Simulation summary

formula; space group; case; method; remark; result; expt.
NdAlH6; R-3m, #166; -; PBEsol; not the ground state; formation enthalpy -0.34 eV/atom; -
α-BiFeO3; -; +3.6% [1-100]/[11-20] shear strain; r²SCAN; -; "largest atomic spin magnetic moment 3.878 μB; strain energy per atom 2.572 meV/atom; tangential stress 1.839 GPa"; unstrained BiFeO3 (R3c): ordered moment = 3.8 μB (for Fe, approximate)
Ru4IrPtNi2Al8; Fmm2, #42; -; r²SCAN; -; DOS near E_F (about ±0.4 eV) 0.254 states/eV per atom; -
ordered Sc0.5Ga0.5YN2; Cmmm, #65; -; HLE16; -; directionally averaged hole effective mass (harmonic mean) 0.449 m_e; -
Hf3Zr2N4; C2/m, #12; -; r²SCAN; -; average volume per atom 13.0 Å^3/atom; -
Pr2S2Te; I4/mmm; -; PBEsol; -; formation enthalpy -1.65 eV/atom; -
RuCo3Ni3; R3m; -; r²SCAN; -; "spin polarization P close to the Fermi level -54.83 %; largest atomic spin magnetic moment 1.999 μB"; -
Zr2GeP3; P-4m2, #115; cell parameters taken from Zr2GeAs3; r²SCAN; -; "average nearest-neighbour interatomic distance 2.721 Å; mean distance between the P site and its first-shell neighbors 2.940 Å"; -
Zr6RuSe; P-1; -; MACE-MPA-0 (machine-learned potential); -; average volume per atom 21.6 Å^3/atom; -
TiPdAu6; C2/m, #12; -2% [100] uniaxial strain; r²SCAN; -; "cell parameter a 8.810 Å; b lattice parameter 4.147 Å; length of lattice vector c 8.360 Å; theoretical density 16.44 g/cm³; average nearest-neighbour interatomic distance 2.826 Å; min. Ti–1NN distance 2.833 Å"; -
Ni2CuSe6; C2/m; -; HSE03; -; calculated E_gap 0.00 eV; -
r-TiAl2; -; -; PBEsol+DMFT; -; calculated E_gap 0.00 eV; -
RuPd2NiSi4; Pm, #6; +1% [010] uniaxial strain; r2SCAN+rVV10; -; DOS near E_F (about ±0.2 eV) 0.229 states/eV per atom; -
RhCu3Al6; P3m1; -; PBEsol; without LO-TO splitting; ω_max(Γ) 373 1/cm; -
ordered Rb2K0.5Na0.5As; P-6m2, #187; -; r²SCAN; -; formation enthalpy -0.44 eV/atom; -
C18H10Cl2O2S2; P21/c, #14; -; LDA; doubtful: it includes the strain energy of another functional's geometry; formation enthalpy -0.13 eV/atom; -
Sc4FeAl3; P4/mmm, #123; -; PET-OMat-S (machine-learned potential); -; "arithmetic mean of the Voigt and Reuss shear moduli 48.49 GPa; Hill-averaged Young's modulus 121.7 GPa; C11 139.0 GPa; C12 58.01 GPa; C13 67.38 GPa; C33 93.95 GPa"; -
Ba2CdSe2F2; P-4m2, #115; +3.6% [100]/[001] shear strain; TASK; -; "photon energy at which the absorption coefficient reaches 10 μm⁻¹ 4.286 eV; optical reflectivity at a wavelength of 589 nm 11.88 %; refractive index at 589 nm 2.052; imaginary part of the refractive index at 589 nm 0.000; refractive index at 193 nm 2.071; imaginary part of the refractive index at 193 nm 0.961"; -
YHfPt6; P4/mmm, #123; -; PBEsol; -; average volume per atom 16.3 Å^3/atom; -
CaInAlSe4; I-4, #82; +2% equibiaxial strain in (100), other strain components zero; HSE06; -; calculated E_gap 3.13 eV; -
RbPrSe2; R-3m; at 0.5 GPa; r²SCAN; -; "average Fermi velocity 0.523 10⁵ m/s; spin polarization P close to the Fermi level 100 %; largest atomic spin magnetic moment 1.879 μB"; -
Sn2AlTaO6; R-3, #148; cell parameters taken from Ge2AlTaO6; r2SCAN+rVV10; -; directionally averaged hole effective mass (harmonic mean) 0.347 m_e; -
BeMg3S4; I-42m, #121; -; LDA; -; directionally averaged hole effective mass (harmonic mean) 0.615 m_e; -
ordered CuGa0.5Al0.5S2; I-4, #82; uniaxial ε_[110] = +3%, ε_⊥ = 0; SevenNet-0+D3(BJ) (machine-learned potential); -; "strain energy per atom 6.226 meV/atom; tension-positive uniaxial stress 3.619 GPa"; -